Crystal  Space group  Case  Method  Remark  Result  lab value
wurtzite AlN doped with 16.7% Sc on the cation sites  -  (0001) film, εxx = εyy = +1%, single SQS cell (Al40Sc8N48)  LDA  the same calculation in r2SCAN+rVV10 missed its lab check  optical permittivity perpendicular to c 4.93; optical permittivity along c 5.19  -
cubic TiN  No. 225  uniaxial deformation normal to the (111) planes, Poisson effect suppressed  r²SCAN  past the first instability in r2SCAN  true tensile stress (at 15% tensile strain) 61.3 GPa; true tensile stress (at 18% tensile strain) 69.7 GPa; true tensile stress (at 21% tensile strain) 77.0 GPa; true tensile stress (at 24% tensile strain) 83.3 GPa; true tensile stress (at 27% tensile strain) 88.7 GPa; true tensile stress (at 30% tensile strain) 93.2 GPa  -
gaseous (CH3)2NC(N)NCH(CH3)2  -  -  ωB97M-V//ωB97X-D3(BJ)  not checked against measurements  adiabatic ionization energy (the cation is rearranged) 4.95 eV  -
CH2CH adsorbed on Ru(0001)  -  -  rev-vdW-DF2  -  shortest bond from adsorbate C to surface Ru 2.04 Å; shortest bond from adsorbate H to surface Ru 1.86 Å; longest C-H bond length within the adsorbate 1.20 Å; C-C bond length within the adsorbate 1.43 Å  -
bare α-Al2O3(0001)  -  ligand transfer O* + COCl2 → O-COCl* + Cl*, which hands Cl to a top Al atom (originally bonded to 3 O), 1.37 nm² cell  r2SCAN+rVV10  -  zero-point correction to the activation barrier (from the adsorbed state) -0.04 eV; zero-point correction to the transition-state energy (relative to the separated reactants) 0.00 eV; zero-point correction to the adsorption energy before reaction 0.04 eV; zero-point correction to the reaction energy (from the separated reactants to the product) 0.04 eV  -
gaseous PH2(NHtBu)  -  name: (tert-butylamino)phosphine  B2GP-PLYP-D3(BJ)//ωB97X-D3(BJ)  not checked against measurements  vertical ionization energy 8.95 eV; adiabatic ionization energy 7.80 eV  -
monoclinic Ga2O3  -  W replacing Ga, 4i lattice site, nearest-neighbour shell of 6 O atoms, mean separation 2.00 Å  DD-RSH-CAM  spin-orbit coupling matters here, and is left out; less sure for a partly filled d or f shell; the host's gap may be too wide  transition level above valence band (+3/+2) 2.73 eV; transition level below conduction band (+3/+2) 3.01 eV; transition level above valence band (+2/+1) 3.81 eV; transition level below conduction band (+2/+1) 1.93 eV; transition level above valence band (+1/0) 4.92 eV; transition level below conduction band (+1/0) 0.83 eV  -
gaseous [TaCl5]2  -  name: tantalum pentachloride dimer  r2SCAN-D4//ωB97X-D3(BJ)  not checked against measurements  vertical ionization energy 10.02 eV; adiabatic ionization energy 9.59 eV; vertical electron affinity 2.91 eV; adiabatic electron affinity 3.07 eV; anion vertical detachment energy 3.36 eV  -
cubic W  No. 229  Li substituting for W at the unstable stacking fault for 1/2[1-11] slip on (110)  RPBE on r2SCAN geometries  not checked against measurements; the reference site may not be converged  segregation energy (on the site nearest the fault plane, negative if bound) -0.499 eV  -
reduced-density amorphous InGaZnO4 (ρ = 5.24 g cm⁻³)  -  O atom (bonded to 1 In, 1 Ga and 1 Zn; 3.53 Å from the defect) at an O vacancy (charge 0; the missing O was bonded to 1 In, 1 Ga and 1 Zn; nearest metals In at 1.4 Å, Ga at 1.4 Å, Zn at 2.6 Å, Zn at 3.4 Å and Zn at 3.5 Å)  HSE06 on r2SCAN geometries  such values missed their lab check; a learned potential made the glass  quadrupole coupling C_Q of ¹⁷O 5.14 MHz  -
amorphous HfO2 with 6.7 OH per nm²  -  reaction O-H* + Hf(NEtMe)4 → O-Hf(NEtMe)3* + HNEtMe (Hf(NEtMe)4 = tetrakis(ethylmethylamido)hafnium) at a full inhibitor layer of (dimethylamino)trimethylsilane (bound by SiMe3(NMe2) + H* → SiC3H9* + C2H7N; 2.5 per nm²), less one molecule per cell,, 1.19 nm² cell  ωB97M-V//r2SCAN+rVV10  not checked against measurements; crowded by its periodic images; one patch of a glass that a learned potential made; the top may be a constrained point on the way into the layer  activation barrier (from the adsorbed state) 0.50 eV  -
reaction CNH* → CN* + H* on Si-terminated ZrSi2(021) (axes c < a < b)  -  -  r2SCAN+rVV10//rev-vdW-DF2  the same calculation in rev-vdW-DF2 missed its lab check  activation barrier from the adsorbed reactant 0.74 eV  -
Si(111) with every top Si atom bearing a single F  -  etch step (*Si)3Si• + SF6(g) → (*Si)3SiF + SF5(g) (the dangling bond taking F from SF6), 1.15 nm² slab cell  transition-state theory on HSE06-D3(BJ)//r2SCAN+rVV10  this method missed its lab check on barriers; semilocal DFT tends to lower or remove radicals' barriers  log10 of the rate of crossing the barrier in s⁻¹ (from the gas at 1 Torr, per free site, 25 °C) -4.3; log10 of the rate of crossing the barrier in s⁻¹ (from the gas at 1 Torr, per free site, 250 °C) -0.9; log10 of the rate of crossing the barrier in s⁻¹ (from the gas at 1 Torr, per free site, 600 °C) 1.2; log10 of the rate constant of crossing the barrier in s⁻¹ (from the adsorbed state, 25 °C) 3.5; log10 of the rate constant of crossing the barrier in s⁻¹ (from the adsorbed state, 250 °C) 7.8  -
tetragonal WSi2(101) surface  No. 139  outer planes as cut: Si/Si/W/Si at depths of 0.0/1.0/2.0/3.0 Å, axes: 3.2 × 3.2 × 7.9 Å  optB88-vdW//rev-vdW-DF2  not checked against measurements  work function 5.72 eV  WSi2 (I4/mmm): work function 4.7 eV (300 K)
β-Si3N4(0001) with 6.0 OH and 6.0 NH per nm²  -  etch step (*N)2(*NH)SiF + HF(g) + H2O(g) → (*N)(*NH)SiF2 + *NH + H2O(g) (HF breaking the Si-N back bond (to *N), with H2O as the proton's relay), 1.50 nm² cell  HSE06-D3(BJ)//r2SCAN+rVV10  not checked against measurements; a better way to the gas may need less; the surface is metastable, as it has a lower form  desorption energy of the gaseous product 0.49 eV  -
α-cristobalite SiO2(101) with 4.9 Si-H per nm²  -  surface Si atom (bonded to 3 O, and to O of the adsorbate; 0.5 Å below the adsorbate-free surface's top heavy atom) beside reacted atomic O (turned into OH (with H from the slab, on Si)), adsorbed at an areal density of 0.61/nm²  PBEsol ΔSCF on r2SCAN+rVV10 geometries  its lab check passed, but had no case like this; other products may be lower  core-level Si 2p3/2 binding energy (from the vacuum level of the adsorbate-free surface, calibrated to one measured line) 108.19 eV; core-level Si 2p3/2 binding-energy shift (relative to the substrate's own line) 0.05 eV  -
reaction Mo(C6H6)* + O* → Mo(cyclo[CCHCHCHCHCH])* + OH* on Mo(110)  -  -  RPBE//rev-vdW-DF2  -  activation barrier from the separately adsorbed reactants 1.61 eV  -
(Zn, Hf)-codoped GaN in the rocksalt structure (25% and 25% of cation sites, respectively)  -  relaxed lattice parameters and positions (zero stress), one Ga24Zn12Hf12N48 SQS, no configurational averaging  PBEsol  not checked against measurements  lattice constant a 4.351 Å  -
thiophene adsorbed on bare RuAl(110)  -  coverage 1.00 per nm², intact  r2SCAN+rVV10  at best metastable, as a reacted form is lower in r2SCAN+rVV10  deformation energy of the surface 0.56 eV; deformation energy of the adsorbate 3.16 eV; interaction energy of the deformed adsorbate and surface -5.94 eV; nonlocal dispersion term of the adsorption energy -0.58 eV  -
the gas-phase abstraction Ni(tmeda)Cl2 + H → Ni(tmeda)Cl + HCl  -  tmeda: tetramethylethylenediamine  ωB97M-V//ωB97X-D3(BJ)  -  Eckart tunneling factor at the highest transition state (100 °C) 1; Eckart tunneling factor at the highest transition state (200 °C) 1; Eckart tunneling factor at the highest transition state (300 °C) 1; Eckart tunneling factor at the highest transition state (400 °C) 1  -
cubic AlIn3As4  No. 215  Mo interstitial defect, alloy with an ordered atomic arrangement  r2SCAN+rVV10 with HSE06 band edges  a lower state may be missing; a charge may not be stable; an unsure finite-size correction  zero phonon line (electron capture at charge +3) 0.86 eV; relaxation energy (electron capture at charge +3) 0.16 eV; mean phonon energy (electron capture at charge +3) 27 meV; lower bound on the Huang Rhys factor (electron capture at charge +3) 6.0; classical barrier to nonradiative capture (electron capture at charge +3) 0.75 eV; emission width at 300 K (electron capture at charge +3) 0.22 eV  -
cubic AlPd  No. 198  off-center Cl_Pd  LAK + defect scattering theory  not checked against measurements  residual resistivity in the dilute limit 53.6 μΩ cm per at.%  -
the gas-phase dissociative ionization e⁻ + WO2Br2 → WO2Br⁺ + Br + 2 e⁻  -  -  CCSD(T)//ωB97X-D3(BJ)  not checked against measurements; some of this molecule's thresholds have a large triples correction  thermochemical threshold energy at 0 K 13.20 eV  -
elementary step HCN* → CN* + H* on the N-terminated (10-11) surface of ε-phase TaN  -  -  r2SCAN+rVV10//rev-vdW-DF2  the same calculation in rev-vdW-DF2 missed its lab check  activation barrier from the adsorbed reactant 1.13 eV; energy of the transition state relative to the gas-phase reactant -2.52 eV  -